{"compound": "MgInAlTe4", "space_group": "I-4, #82", "system": "+2% [100] uniaxial strain, lateral dimensions fixed", "method": "r2SCAN meta-GGA", "static relative permittivity": 9}
{"compound": "zinc telluride", "space_group": "P63mc, #186", "system": "2 GPa", "method": "CHGNet 0.3.0+D3(BJ) (machine-learned potential)", "min. optical phonon freq. at Γ (imag. as negative) [cm^-1]": 12.99}
{"compound": "MgSiAsP", "space_group": "I212121", "method": "r2SCAN meta-GGA", "ΔH_f [eV/atom]": -0.5}
{"compound": "HfTaPd10", "space_group": "C2/m, #12", "method": "PET-MAD-S 1.6 (machine-learned potential)", "Hill-averaged shear modulus G_H [GPa]": 66.14, "aggregate Young's modulus Y (VRH) [GPa]": 174.5, "highest Γ-point phonon frequency of the simulation cell [cm^-1]": 210.9, "alloy formation enthalpy from the Cmmm parent compounds TaPd5 and HfPd5 [meV/atom]": -3.788, "Poisson's ratio (Voigt–Reuss–Hill average)": 0.319, "speed of sound (longitudinal, polycrystalline) [km s⁻¹]": 4.417}
{"compound": "MgYPt2", "space_group": "Fm-3m, #225", "method": "r2SCAN meta-GGA", "ΔH_f [eV/atom]": -1.1}
{"compound": "InGa3Te3Se", "space_group": "P3m1", "system": "+1.5% biaxial strain in the (0001) plane", "method": "r2SCAN+D3(BJ)", "min. optical phonon freq. at Γ (imag. as negative) [cm^-1]": 16.57}
{"compound": "rock-salt magnesium telluride", "method": "PET-MAD-S 1.6+D3(BJ) (machine-learned potential)", "lattice thermal conductivity at 300 K, averaged over x, y and z [W/m·K]": 6.822, "average lattice thermal conductivity of the isotopically pure crystal at 300 K [W/m·K]": 6.928}
{"compound": "Ti2Co2Al", "space_group": "Immm, #71", "method": "r2SCAN meta-GGA", "min. optical phonon freq. at Γ (imag. as negative) [cm^-1]": 109.0}
{"compound": "hafnium oxide", "space_group": "Pmn21, #31", "system": "[100], [010] shear strain component = +3.38%", "method": "HSE06 hybrid DFT", "theoretical band gap [eV]": 5.5, "lab value": "unstrained HfO2 (monoclinic, P21/c): band gap = 5.7 eV"}
{"compound": "Al2SSeTe", "space_group": "Cm, #8", "system": "lattice parameters set to Ga2SSeTe values", "method": "GGA-PBEsol", "theoretical band gap [eV]": 1.1}
{"compound": "Cd4S3Te", "space_group": "Cm, #8", "method": "PBEsol+D3(BJ)", "directional harmonic mean hole mass ⟨1/m_h*⟩⁻¹ [mₑ]": 0.233}
{"compound": "K2TlVSe4", "space_group": "I-42m", "system": "+1% uniaxial strain along [001]", "method": "HSE06 hybrid DFT", "theoretical band gap [eV]": 2.2}
{"compound": "chlorine", "space_group": "P21/c, #14", "system": "1.5 GPa", "method": "GW (G0W0 from r2SCAN)", "theoretical band gap [eV]": 4.6}
{"compound": "TiNiPd2", "space_group": "P4/mmm, #123", "system": "9 GPa", "method": "optB86b-vdW", "volume per atom [Å3/atom]": 13}
{"compound": "ScGaAl", "space_group": "P-6m2, #187", "method": "PET-OMAD-S (machine-learned potential)", "remark": "without LO-TO splitting", "highest-frequency Γ mode without LO–TO splitting [cm^-1]": 337}
{"compound": "LiCuH", "space_group": "P4/mmm, #123", "system": "lattice parameters set to LiPdH values", "method": "r2SCAN meta-GGA", "nearest-neighbor distance averaged over all atoms [Å]": 1.963, "mean Cu-site bond distance (CN = 4) [Å]": 1.963}